Simulation summary

Q: What does rMS-RPBEl give for BeMgSi2As4 (I-4)?
A: The hole mass (harmonic mean over directions) is 0.276 m_e and the energy of mixing from MgSiAs2 and BeSiAs2 in the I-42d structure is 48.31 meV/atom.

Q: What does DFT (PBEsol) give for AuRb4Br2Cl (P2/m) (remark: doubtful)?
A: The hole mass (harmonic mean over directions) is 2.006 m_e.

Q: What does DFT (PBEsol) give for CaZn3Se3Te (R3m)?
A: The hole mass (harmonic mean over directions) is 0.260 m_e.

Task: estimate the DFT (PBEsol) result for Sr3BaSbBr5 (Imm2).
Answer: hole mass (harmonic mean over directions) 0.527 m_e, shear modulus (Hill average) 12.58 GPa, Young's modulus (Hill average) 32.20 GPa, highest zone-centre vibration of the computed cell 148.0 cm⁻¹, Poisson's ratio (Hill average) 0.280 and longitudinal speed of sound in a polycrystal 3.119 km/s

Task: estimate the DFT (PBEsol) result for HfSnSi2O8 (P2/m).
Answer: hole mass (harmonic mean over directions) 1.515 m_e, shear modulus (Hill average) 132.3 GPa, Young's modulus (Hill average) 336.9 GPa, Poisson's ratio (Hill average) 0.273 and longitudinal speed of sound in a polycrystal 7.994 km/s

Task: estimate the r²SCAN+D3(BJ) result for SiGeSe4O12 (P-1) (remark: doubtful).
Answer: hole mass (harmonic mean over directions) 3.041 m_e

Task: estimate the DFT (PBEsol) result for Zn2LiNaCs2O4 (Cm) (remark: doubtful).
Answer: hole mass (harmonic mean over directions) 1.388 m_e

Task: estimate the SCAN result for InCu2TlCl6 (R-3) (remark: doubtful).
Answer: hole mass (harmonic mean over directions) 5.581 m_e

Q: What does DFT-LDA give for BiCaBO4 (C2/m)?
A: The hole mass (harmonic mean over directions) is 1.147 m_e.

Task: estimate the DFT (PBEsol) result for AlGaB2N4 (Cm).
Answer: hole mass (harmonic mean over directions) 0.826 m_e, shear modulus (Hill average) 162.5 GPa, Young's modulus (Hill average) 403.4 GPa, Poisson's ratio (Hill average) 0.241 and Vickers hardness (empirical estimate) 24.54 GPa

Q: What does r²SCAN+D3(BJ) give for Al4InSb5 (I-4)?
A: The hole mass (harmonic mean over directions) is 0.179 m_e.

Task: estimate the HLE17 result for Al2B6N5P3 (P3m1).
Answer: hole mass (harmonic mean over directions) 0.418 m_e

Q: What does GFN1-xTB (tight binding) give for PbSi6C7 (R3m)?
A: The hole mass (harmonic mean over directions) is 1.581 m_e.

Q: What does r²SCAN+D4 give for BiLaCs2S4 (P2/m)?
A: The hole mass (harmonic mean over directions) is 0.628 m_e.

Task: estimate the DFT (r2SCAN) result for AgRhS2 (P3m1).
Answer: hole mass (harmonic mean over directions) 1.081 m_e and energy relative to the R-3m structure 62.14 meV/atom

Task: estimate the r²SCAN+D3(BJ) result for Cu2ScYO4 (P-3m1) (remark: doubtful).
Answer: hole mass (harmonic mean over directions) 4.681 m_e

Q: What does DFT (PBEsol) give for LaInSe2 (P21/m)?
A: The hole mass (harmonic mean over directions) is 1.153 m_e, the shear modulus (Hill average) is 33.06 GPa, the Young's modulus (Hill average) is 83.61 GPa, the Poisson's ratio (Hill average) is 0.264 and the longitudinal speed of sound in a polycrystal is 3.949 km/s.

Task: estimate the hybrid DFT (HSE06) result for CdBaO2 (P3_121) (remark: doubtful).
Answer: hole mass (harmonic mean over directions) 3.677 m_e

Task: estimate the DFT (PBEsol) result for CdBeMg4Te6 (Cm).
Answer: hole mass (harmonic mean over directions) 0.430 m_e, shear modulus (Hill average) 14.02 GPa, Young's modulus (Hill average) 37.65 GPa, highest zone-centre vibration of the computed cell 420.1 cm⁻¹, energy of mixing from Be5CdTe6 and Mg5CdTe6 in the P31m structure 13.40 meV/atom and Poisson's ratio (Hill average) 0.343

Q: What does DFT (PBEsol) give for AlCdNO (Pmc2_1)?
A: The hole mass (harmonic mean over directions) is 1.050 m_e, the shear modulus (Hill average) is 52.05 GPa, the Young's modulus (Hill average) is 139.7 GPa, the Poisson's ratio (Hill average) is 0.342 and the longitudinal speed of sound in a polycrystal is 6.262 km/s.

Q: What does DFT-LDA give for Zn4SSe2Te (Amm2)?
A: The hole mass (harmonic mean over directions) is 0.207 m_e.

Task: estimate the AM05 result for RbPCl3F (P1) (remark: doubtful).
Answer: hole mass (harmonic mean over directions) 3.506 m_e

Q: What does v2-sregTM give for SnSi4C5 (I-4)?
A: The hole mass (harmonic mean over directions) is 0.482 m_e.

Q: What does DFT (PBEsol) give for InAsS4 (I-4) (remark: doubtful)?
A: The hole mass (harmonic mean over directions) is 0.889 m_e.